Calculated properties

Calculations on a substitutional Ir impurity at the As site (IrAs) in monoclinic arsenic triselenide in P21/c (4e position, CN = 3 (Se), average neighbour distance 2.43 Å) with r²SCAN+rVV10 yield a dNN(Ir–Se) at q = +1 of 2.36 Å, an off-centre displacement of the Ir atom at charge +1 of 0.66 Å, a dNN(Ir–Se) at q = 0 of 2.46 Å, an off-centre displacement of the Ir atom at charge 0 of 0.70 Å, a dNN(Ir–As) at q = -2 of 2.42 Å and an off-centre displacement of the Ir atom at charge -2 of 1.28 Å.
With HSE06, we obtain for a substitutional Ir impurity at the Mo site (IrMo) in 2H-molybdenum diselenide (remark: this charge state isn't settled) a dNN(Ir–Se) at q = -2 of 2.39 Å and an off-centre displacement of the Ir atom at charge -2 of 0.68 Å.